DFT results

ZrNbMo (I4mm) was studied in PBEsol, where its mean density of states in a window of roughly ±0.2 eV centred on E_F equals 1.208 states/eV per atom, its avg. Fermi velocity v_F equals 3.338 10⁵ m/s, its single-crystal elastic constant C11 equals 260.8 GPa, its single-crystal elastic constant C12 equals 125.5 GPa, its single-crystal elastic constant C13 equals 104.6 GPa and its single-crystal elastic constant C33 equals 255.2 GPa. In4AlAs5 (I-4) was studied in PBEsol, where its V/N equals 27.0 Å3/atom. tetragonal Zn2NiCu (P4/mmm, #123) was studied in r2SCAN, where its bulk resistivity × MFP, basal plane equals 9.518 10⁻¹⁶ Ω m² and its c-axis resistivity–mean free path product equals 6.723 10⁻¹⁶ Ω m². monoclinic SnGe4O9 (C2, #5) was studied in r2SCAN, where its CBM effective mass equals 1.22 m₀. tetragonal AgAl2AsSe2 (I-4m2, #119) was studied in BEEF-vdW (remark: without LO-TO splitting), where its ω_max(Γ) equals 390 1/cm. Within HSE06, monoclinic Zn3Si2GeP6 (C2, #5) is found to have a mass per unit volume of 3.649 g/cm³, a mean nearest-neighbour (NN) spacing of 2.300 Å, a lattice constant a of 12.22 Å, a b lattice parameter of 5.305 Å, a lattice parameter c of 7.646 Å and a lattice angle β of the conventional cell of 110.3 deg. rhombohedral Be2Mg2Se3Te (R3m, #160) (under uniaxial strain of +1% in the [1-100] direction) was studied in PBEsol, where its theoretical lowest direct bandgap equals 0.997 eV. cubic GaAl3N4 (P-43m, #215) (at 5 gigapascals) was studied in PBEsol, where its softest optical mode frequency at q = 0 (negative if unstable) equals 243.3 1/cm, its isotropic average of the lattice thermal conductivity tensor at 300 K equals 133.9 W/m·K and its average κ_L at 300 K (isotopically pure) equals 141.1 W/m·K. Within r2SCAN, CaAl2Te4 (I422) (on the lattice of SrAl2Te4) is found to have a mean nearest-neighbour (NN) spacing of 2.769 Å and a mean bond length between the Ca site and its 8 nearest neighbours of 3.539 Å. Within LDA+U, trigonal Ba3HfTi2O9 (P-3m1, #164) is found to have a CBM effective mass of 0.67 m₀. Within HISS, rhombohedral Na2SnGeCl6 (R3, #146) is found to have a CBM effective mass of 1.11 m₀. Within PET-OMAD-S (machine-learned potential), trigonal Cs2Mg2Si2O7 (P-31m, #162) is found to have a bulk modulus B of 108 GPa.